Simulation summary

Crystal, Symmetry, System, Functional, Remark, Result
HfZrO4, Pc, "Zn on Hf's site, polar orthorhombic phase, Hf and Zr in alternate (001) planes, charge -1, spin 1/2, about C1 symmetry, nucleus: Zr with 7 O at 2.01 to 2.28 Å, 2.28 Å from the atom with the most spin", PBEsol on HSE06 geometries, this charge is never the stable one, CQ(⁹¹Zr) -31.1 MHz; spin density integrated over the atom's Voronoi cell -0.009 electrons
"In-Ga-Zn oxide (amorphous, 1:1:2 metal atomic ratio)", -, "Ga atom (bonded to 4 O at 1.82 to 1.88 Å), defect-free, melt-quenched sample 8", LAK on r2SCAN geometries, such values missed their lab check; a learned potential made the glass, gallium-71 quadrupolar coupling C_Q -17.2 MHz
otherwise clean (110)-oriented GaP surface, -, "reaction C2H5* → H* + C2H4(g) (β-hydride elimination; the group's β H atom goes to a surface P atom that is bonded to its site) at two bonded surface atoms (Ga-C2H5 and bare P), 1.25 nm² surface cell", rev-vdW-DF2//r2SCAN+rVV10, not checked against measurements, "forward activation energy 1.16 eV; Eb,rev referenced to the adsorbed products 0.45 eV; overall activation energy, largest rise from any state to a later one, with desorption included 1.16 eV"
"first transition state in the aqueous cleavage of the Ge-Ge bond of Ge(OH)2-Ge on an edge of a ten-atom cage cut from germanium and capped with H, as on a (100) face (a cluster model of germanium) by HF2⁻", -, "3 further explicit waters, etchant at 1 mol/L, associative path; at this point: Ge-F forms and H transfer", ωB97M-V/SMD//B3LYP-D4, -, Wiberg bond index of the Ge–Ge bond to the leaving group 0.93; q_IAO(central Ge) 0.93 e; intrinsic atomic orbital (IAO) charge of the departing germanium 0.03 e; Ge-F Wiberg bond order (forming bond) 0.10
AlN, -, "complex of a Be atom occupying an Al lattice site and a Ge atom occupying an Al lattice site (Be_{Al}–Ge_{Al}), charge 0, atom: N with 1 Ge at 1.86 Å, 2 Al at 1.90 Å and 1 Be at 1.92 Å, 1.9 Å from the defect", PBEsol ΔSCF on r2SCAN geometries, such values missed their lab check, "EB(N 1s) − EB(N 1s, perfect crystal) 0.29 eV"
hydroxylated (001) face of anatase-phase TiO₂ bearing 4.7 terminal OH groups per square nanometer, -, "Ti atom (in C2H8NOTi; bonded to O and N, and to 2 O of the surface) of the adsorbed product of the step (O)2Ti(NMe2)2* + H2O → (O)2Ti(NMe2)(OH)* + HNMe2 (earlier: Ti(NMe2)4 binds at O-H and loses NMe2 as HNMe2, then the grafted group loses NMe2 as HNMe2 to another O-H), adsorbed at a surface density of 0.78 × 10¹⁴ per cm²", r2SCAN ΔSCF on r2SCAN+rVV10 geometries, "its lab check passed, but had no case like this; the real surface's full reconstruction is left out; one NMe2 had taken a further hydrogen beforehand, which the equation doesn't show; its calibration, in a metal, may not carry over; the product may have lower forms; less sure, as electrons probably drifted into a level that the hole pulls down; less sure for a transition metal in a compound", "Ti 2p3/2 core-level binding energy (CLBE, from the surface's pre-adsorption vacuum level, aligned to one measured peak) 463.27 eV"
"α-quartz SiO₂(0001) with 9.7 geminal silanols per nm², F-substituted at 6.3 OH sites per nm²", -, "one impact of a neutral 25 eV Ar atom, incident along the normal, aimed at a point 0.1 Å from the highest Si atom, on a line that passes 1.10 Å from F 0.1 Å above the top and 1.50 Å from O 0.4 Å below the top, slab at 0 K", r2SCAN molecular dynamics, "not checked against measurements; one trajectory, not a mean", "polar emission angle of reflected argon, measured from the target normal 29 degrees; angular deflection of the scattered argon from its initial direction 151 degrees"
gaseous SePhCl, -, name: chloro(phenyl)selenium, ωB97X-D3(BJ), -, central atom–ligand distance d(Se–C) 1.901 Å; d(Se–Cl) 2.169 Å; C-Se-Cl bond angle 98 degrees
all-amorphous Al₂O₃-on-SiO₂ stack, -, "O vacancy with added 2 H (charge 0; 1.3 Å into the amorphous Al2O3 from the interface; nearest its centre are H at 0.8 Å, H at 1.2 Å and Al at 1.5 Å) in a stack", PBEsol on HSE06 geometries, atoms' shifts narrowly missed their lab check; one small model of the interface, "defect-induced Al 2p core-level binding-energy shift without final-state effects, for an individual atom 1.5 Å from the defect centre 0.22 eV; defect-induced Al 2p core-level binding-energy shift without final-state effects, for an individual atom 1.6 Å from the defect centre 0.13 eV; defect-induced O 1s core-level binding-energy shift without final-state effects, for an individual atom 2.0 Å from the defect centre 1.23 eV; defect-induced O 1s core-level binding-energy shift without final-state effects, for an individual atom 2.4 Å from the defect centre -0.06 eV; change in Al 2p binding energy on introducing the defect (initial-state model, single atom, lower in value of 2 kinds of site 2.5 Å from the defect centre) -0.18 eV; initial-state Al 2p BE shift due to the defect for the atom with the higher of 2 distinct values 2.5 Å from its center -0.02 eV"
amorphous Ga-Zn-O with Ga:Zn = 2:1, -, "Zn atom (bonded to 4 O; 3.13 Å from the defect) at an O vacancy holding two H (charge +2; as one H on metal and a hydroxyl; the missing O was bonded to 2 Ga and 1 Zn; nearest metals Ga at 1.8 Å, Ga at 1.9 Å, Zn at 3.2 Å, Ga at 3.4 Å and Ga at 3.5 Å)", LAK on r2SCAN geometries, such values missed their lab check; a learned potential made the glass, C_Q(⁶⁷Zn) -13.7 MHz
Cl on O's site in amorphous In-Ga-Zn oxide (In:Ga:Zn = 1:3:2), -, mean over sites, HSE06 (relaxed in HSE06), "a learned potential made the glass; not checked against measurements; some of its traps are shallow in r2SCAN, and may ionise in a larger cell", E_CBM - E(1-/1+) -0.18 eV
Rh(PF₃)* → Rh* + PF₃* step on a RhAl(110) surface terminated by both Al and Rh and precovered with 4.0 Al(CH₃) per nm², -, surface cell area 1.01 nm², optB88-vdW//rev-vdW-DF2, the same calculation in rev-vdW-DF2 missed its lab check on clean surfaces' barriers, "energy barrier for the surface reaction from the adsorbed initial state 0.96 eV; reverse activation energy relative to the separately adsorbed products 1.19 eV; change in transition-state energy from the clean surface, with both energies relative to the gas -1.35 eV"
"fluorinated monoclinic HfO2(001), with 7.6 bridging F per nm²", -, "O atom (bonded to 2 H, and to Hf of the surface; donating an H bond to O) of intact adsorbed H2O, coverage 0.95 per nm²", r2SCAN+rVV10, "one of several forms of this termination; the surface is metastable, as it has a lower form", minimum O–H bond length 0.96 Å; length of the longest oxygen–hydrogen bond 0.98 Å; interatomic distance of the O-Hf bond (adsorbate to substrate) 2.26 Å; H-to-acceptor separation in the H bond donated to oxygen 1.90 Å; height relative to the topmost heavy atom of the surface before adsorption 0.9 Å
reaction Si2H6* → 2 SiH3* on Ru/Si-terminated CsCl-type RuSi(110) precovered with 6.2 CO per nm², -, surface cell area 0.97 nm², RPBE//rev-vdW-DF2, -, "reverse activation energy relative to the separately adsorbed products 2.18 eV; ETS relative to the gas-phase reactant 1.60 eV; change in transition-state energy from the clean surface, with both energies relative to the gas 2.44 eV"
F-for-O substitution in amorphous In-Ga oxide with 1 In to every 2 Ga, -, -, HISS, a learned potential made the glass; not checked against measurements, "standard deviation over sites of the Fermi level, counted upwards from the conduction band minimum, at which the ion takes two electrons and parts into a neutral O vacancy and a distant ion (charge +1) 0.27 eV"
amorphous Ga-Zn-O with Ga:Zn = 1:1, -, "O atom (bonded to 2 Ga and 1 Zn; 3.17 Å from the defect) at interstitial H (charge -1; as H on metal; nearest metals Zn at 1.6 Å, Ga at 2.1 Å, Ga at 2.4 Å, Zn at 3.0 Å and Zn at 3.1 Å)", HSE06 on r2SCAN geometries, such values missed their lab check; a learned potential made the glass; usually not the lowest form at this charge, nuclear quadrupole coupling constant C_Q of ¹⁷O 5.83 MHz
second transition state in the aqueous cleavage of the Si-O bond of Si(CH3)(OH)2-OSiH3 (a cluster model of a low-k organosilicate) by F⁻, -, "1 further explicit water, etchant at 1 mol/L, associative path; at this point: Si-O breaks", ωB97M-V/SMD//B3LYP-D4, -, Si-O WBO (bond to leaving group) 0.16; q_IAO(central Si) 1.87 e; intrinsic atomic orbital (IAO) charge of the departing oxygen -1.07 e
"GaN(101̄0) with one OH on each top Ga and one H on each top N, after adsorption of 4.1 HF per nm²", -, 0.99 nm² surface cell, HSE06//r2SCAN+rVV10, "a rebuilt layer, which a real surface needn't reach", "vacuum level offset between the modified and unmodified surfaces (modified minus unmodified), referenced to the bulk-like region of the slab -0.34 eV"
"tin-doped cubic-phase SrTiO₃ (Pm-3m) (Sn on 3.7% of Ti sites, 6.2×10²⁰ Sn atoms per cm³)", -, "periodic array of neutral dopants, at the undoped r2SCAN lattice, site symmetry m-3m", r2SCAN, not checked against measurements; forms that distort the whole host were lower, mean nearest-neighbour distance of tin 2.013 Å; shift of Sn away from its nominal lattice site 0.00 Å; average nearest-neighbor distance of the replaced atom in the undoped crystal 1.953 Å
α-Al2O3, R-3c, "Os on Al's site, charge +2, spin 3/2, about C3 symmetry, nucleus: O with 4 Al at 1.79 to 1.98 Å, 3.81 Å from the atom with the most spin, mean of 3 alike", HSE06, -, ¹⁷O hyperfine coupling (Axx + Ayy + Azz)/3 -1.13 MHz; ¹⁷O dipolar hyperfine coupling T (A∥ = a_iso + 2T) -0.45 MHz; ¹⁷O NQCC 2.27 MHz; nuclear quadrupole coupling asymmetry η 0.47; spin density integrated over the atom's Voronoi cell 0.005 electrons; PAW-sphere p spin population of the atom 0.004 electrons
otherwise H-passivated Si(001)-(2×1) surface, -, "band of the symmetric Ge-Si stretch of Si bonded to two Cl and two Ge (mixed with the symmetric Si-Cl stretch of Cl bonded to Si; one mode per cell) at the reacting site after the step SiCl2(g) → SiCl2* (at the two atoms of one dimer (bare Ge and bare Ge)), cell area 2.4 nm²", PBEsol, "not checked against measurements; the product may have lower forms; less sure, as it couples to atoms that were held; rough, from few k-points", "IIR per cell (in-plane, x + y) 0.0 km/mol"
amorphous MgSiO3, -, "reaction Mg-O + NH3 → Mg-NH2 + H-O of one molecule with one Mg-O bond, at one 1.96 Å bond picked as typical, with the attacked Mg bonded to 4 O, and the leaving O to 1 Si and 3 Mg at angles of 90°, 95° and 156° to the bond", transition-state theory on r2SCAN+rVV10, not checked against measurements; a learned potential made the glass; other bonds change too; may be several orders of magnitude too high; the search is unsure in glasses with a metal; the attacked bond doesn't fully break; no tunnelling or back reaction, "decadic logarithm of the rate coefficient in s⁻¹ for a molecule in the site neighbouring the bond at 25 °C -8.6; log10 of the rate in s⁻¹, normalized per bond, at the equilibrium gas loading for 1 bar and 25 °C -31.3"
undercoordinated As atom with a dangling bond and back bonds to two Ga and one In near the interface between Al₂O₃ and (110) In₀.₅Ga₀.₅As, -, "1.1 Å into the In0.5Ga0.5As from interface 2, the lower (110) face of In0.5Ga0.5As against Al2O3, total charge 0, reaction: As-H + H2O → As-OH + H2", HSE06, one path at one site in one model; an end point may not be fully relaxed; the path dips below its start; not checked against measurements, reaction energy 0.92 eV
"charge-compensated Tb-doped HfO₂, space group Pbcn (No. 60), 6.25% cation-site doping, 1.56% of O sites vacant", -, "cell and ions relaxed to zero stress, single Hf₃₀Tb₂O₆₃ SQS cell", HSE06 on r2SCAN+rVV10 geometries, not checked against measurements; 4f levels left out, theoretical electronic band gap (counting any defect levels) 4.99 eV